Computed values

Calculations on a single Rh atom adsorbed at an A-type, square-microfaceted step of Pt(111) with PBEsol (remark: functionals disagree on its spin) yield a distance to the nearest Pt atom (at the step's foot) of 2.54 Å, a Bader charge (at the step's foot) of 0.21 e and a magnitude of its Hirshfeld spin moment (at the step's foot) of 0.00 μB.